DFT results

cubic YH2 (111) deposited on monoclinic Ba3P14 (10-1) was studied in r2SCAN+rVV10 with HSE06 band edges (remark: this method failed a lab check: a barrier's change between two metals on one substrate), where its E_c − E_F at the interface equals 0.53 eV and its E_F − E_v at the interface equals 1.90 eV. the PtCoO2/InP (001) interface was studied in r2SCAN with HSE06 band edges (remark: this method failed its lab check), where its E_c − E_F at the interface equals 0.37 eV and its E_F − E_v at the interface equals 0.96 eV. the ZrZn2/Si (110) interface was studied in r2SCAN with HSE06 band edges (remark: this method failed its lab check), where its E_c − E_F at the interface equals 0.39 eV and its E_F − E_v at the interface equals 0.72 eV. a film of a-Y0.7Lu0.3O1.5 on GaN was studied in r2SCAN with hybrid band edges (remark: a learned potential made the glass; this method failed a lab check: barrier for electrons), where its conduction band discontinuity (barrier for electrons) equals 1.356 eV. Within r2SCAN with HSE06 band edges, the WIr3/diamond (001) interface (remark: this method failed its lab check) is found to have an E_c − E_F at the interface of 4.49 eV and an E_F − E_v at the interface of 0.80 eV. Within r2SCAN with hybrid band edges, a film of a-Al0.7Si0.3O0.37N0.86 on GaN (remark: a learned potential made the glass; this method failed a lab check: barrier for electrons) is found to have a conduction band discontinuity (barrier for electrons) of 1.612 eV. Within r2SCAN+rVV10 with HSE06 band edges, cubic Al (111) deposited on monoclinic PbTi3O7 (001) (remark: this method failed a lab check: a barrier's change between two metals on one substrate) is found to have an E_c − E_F at the interface of 0.90 eV and an E_F − E_v at the interface of 2.39 eV. Within r2SCAN+rVV10 with HSE06 band edges, Fd-3m NdPt2(111) on Pna21 MgSiN2(010) (remark: this method failed a lab check: a barrier's change between two metals on one substrate; 4f levels left out) is found to have an E_c − E_F at the interface of 2.74 eV and an E_F − E_v at the interface of 2.85 eV. P6/mmm ZrB2(11-20) on P42/nmc HfO2(001) was studied in r2SCAN+rVV10 with HSE06 band edges (remark: this method failed a lab check: a barrier's change between two metals on one substrate), where its E_c − E_F at the interface equals 2.14 eV and its E_F − E_v at the interface equals 4.17 eV. tetragonal TaNi2 (001) deposited on monoclinic Ag2ZnSiS4 (010) was studied in r2SCAN+rVV10 with HSE06 band edges (remark: this method failed a lab check: a barrier's change between two metals on one substrate), where its E_c − E_F at the interface equals 1.32 eV and its E_F − E_v at the interface equals 1.67 eV. Within r2SCAN with hybrid band edges, a film of a-AlO0.33N0.78 on InAs (remark: a learned potential made the glass; this method failed its lab check) is found to have a conduction band discontinuity (barrier for electrons) of 2.73 eV and a valence band discontinuity (barrier for holes) of 1.398 eV. the Ru/Si (110) interface was studied in r2SCAN with HSE06 band edges, where its E_c − E_F at the interface equals 0.52 eV and its E_F − E_v at the interface equals 0.60 eV. In experiments on Ru on Si, the Schottky barrier for electrons is 0.76 eV (300 K, n-type; average where reported values spread). cubic Co2MnSi (110) deposited on tetragonal Ga2AsP (100) [zincblende (110)] was studied in r2SCAN+rVV10 with HSE06 band edges (remark: this method failed a lab check: a barrier's change between two metals on one substrate), where its E_c − E_F at the interface equals 0.66 eV and its E_F − E_v at the interface equals 1.10 eV. Zr3Ir on 6H-SiC(0001) was studied in r2SCAN with HSE06 band edges (remark: this method failed its lab check), where its E_c − E_F at the interface equals 0.59 eV and its E_F − E_v at the interface equals 2.32 eV. 1L PdSe2 supported on 1T-TaS2 was studied in r2SCAN+rVV10 with HSE06 band edges (remark: this method failed a lab check: a barrier's change between two contacts, against spectra), where its E_c − E_F at the interface equals 1.444 eV and its E_F − E_v at the interface equals 0.801 eV. PdSi on Si(001), with segregated Zr was studied in r2SCAN with HSE06 band edges (remark: this method failed its lab check), where its E_c − E_F at the interface equals 0.39 eV and its E_F − E_v at the interface equals 0.73 eV.